Crystal	Symmetry	Theory	Result
monoclinic tin sesquioxide (Sn₂O₃)	#14	HSE	calculated lowest direct bandgap 2.73 eV; calculated band gap including spin-orbit coupling 2.57 eV
monoclinic cobalt aluminum bismuth phosphide CoAl₃₁Bi₁₆P₁₆	#5	r2SCAN+rVV10	ΔEf -0.27 eV/atom
orthorhombic Ta₆Nb₅Rh intermetallic	#71	r²SCAN	volumetric mass density 13.04 g/cc; energy above the lowest-energy combination of other phases 19 meV per atom; energy of cohesion 7.19 eV/atom; Fermi-level density of states 0.93 per eV per atom
double perovskite barium zinc tungstate	-	r²SCAN	volumetric mass density 7.67 g/cc; energy above the lowest-energy combination of other phases -17 meV per atom; energy of cohesion 5.76 eV/atom